First-principles data

| formula | method | remark | log₁₀ of the upper limit on doping in cm⁻³ |
|---|---|---|---|
| 10^19.85 cm⁻³ Mg-doped CuAlO$_{2}$ from growth at 1080 °C, Cu share 0 and anion share 0.85 | Our DFT code (r2SCAN) | in holes, at the solubility limit | 20.65 |
| Ge, doped with 10^17 cm⁻³ Be, grown at 900 °C | VASP (PBEsol with hybrid band edges) | in holes, at the solubility limit | 19.61 |
| ZnTe, doped with 10^16.9 cm⁻³ P, grown at 1000 °C with anion share 0.3 | VASP (PBEsol with hybrid band edges) | in holes, at the solubility limit | 19.30 |
| CdTe doped to 10^17 atoms/cm³ with phosphorus and to 10^17.5 atoms/cm³ with sulfur (grown at 900 °C, anion share 0.1) | VASP (PBEsol) | in holes, at the solubility limit | 19.65 |
| zinc-doped GaAs with a dopant concentration of 10^19.2 cm⁻³, grown at 850 °C and anion share 0.48 | VASP (PBEsol with hybrid band edges) | in holes, at the solubility limit | 19.93 |
| zinc-doped GaP with a dopant concentration of 10^18.3 cm⁻³, annealed at 625 °C after growth at 800 °C, an anion share of 0.5 and a hydrogen partial pressure of 10^−1.5 bar | VASP (PBEsol) | in holes, at the solubility limit | 20.25 |
| BP, doped with 10^19.6 cm⁻³ Si, grown at 1100 °C with anion share 0.5 and 10^−1 bar of hydrogen, annealed at 700 °C | Our DFT code (r2SCAN) | in holes, at the solubility limit | 18.44 |
| cadmium-doped GaAs with a dopant concentration of 10^16.1 cm⁻³, grown at 875 °C and anion share 0.5 | Our DFT code (r2SCAN) | in holes, at the solubility limit | 19.85 |
| gallium-doped silicon grown at 950 °C with a dopant concentration of 10^20 cm⁻³ | Our DFT code (r2SCAN) | in holes, at the solubility limit | 20.18 |
| zinc-doped GaP with a dopant concentration of 10^17 cm⁻³, grown at 900 °C and anion share 0 | VASP (PBEsol with hybrid band edges) | in holes, at the solubility limit | 18.52 |
| cubic BN, doped with 10^18.5 cm⁻³ Be, grown at 1600 °C with anion share 1 and 10^0 bar of hydrogen | Our DFT code (r2SCAN) | hydrogen from H2 or its compound with the anion, whichever gives it the lower chemical potential; in holes, at the solubility limit | 19.23 |
| GaP with 25% GaAs, doped with 10^18.9 cm⁻³ Be, grown at 800 °C with anion share 0.4 and 10^−1 bar of hydrogen, annealed at 475 °C | HSE (33% exact exchange) defect energies in mass action | in holes, at the solubility limit | 19.11 |
| lithium-doped SnSe with a dopant concentration of 10^19.75 cm⁻³, grown at 500 °C and anion share 1 | HSE (33% exact exchange) defect energies in mass action | in holes, at the solubility limit | 19.32 |
| thallium-doped SnS with a dopant concentration of 10^18.5 cm⁻³, grown at 300 °C and anion share 1 | VASP (PBEsol with hybrid band edges) | in holes, at the solubility limit | 19.97 |
| niobium-doped MoSe$_{2}$ with a dopant concentration of 10^20.3 cm⁻³, grown at 700 °C and anion share 0.65 | Our DFT code (r2SCAN) | in holes, at the solubility limit | 20.65 |
| SnS–SnSe alloy (50% SnSe) doped with Na to 10^19.5 cm⁻³ and grown at 700 °C at anion share 0.85 | VASP (PBEsol with hybrid band edges) | in holes, at the solubility limit | 20.45 |